1. gaseous IrO2Br2, name: dibromodioxoiridium: r2SCAN-D4//ωB97X-D3(BJ) (remark: not checked against measurements; the double hybrid and the other functionals disagree) vertical IE 9.32 eV
2. pyrite-type palladium diantimonide, r2SCAN structure: HSE06 + Boltzmann transport with a constant mean free path (remark: the same calculation in r2SCAN missed its lab check) ordinary low-field Hall coefficient R$_H$ at 295 K (negative for electrons) 8.12 ×10⁻¹⁰ m³/C
3. reaction WCl$_5$(OH)(g) → WCl$_5$(g) + OH(g): ωB97M-V//ωB97X-D3(BJ) (remark: not checked against measurements) dissociation energy at 0 K 2.69 eV
4. gaseous GaCl2(NHtBu), name: (tert-butylamido)dichlorogallium: binary-encounter-Bethe (BEB) theory on Hartree-Fock orbitals with an ωB97M-V threshold (remark: not checked against measurements) maximum total ionisation cross section by electron impact 20.8 Å², electron energy at the peak of the ionisation cross section 76 eV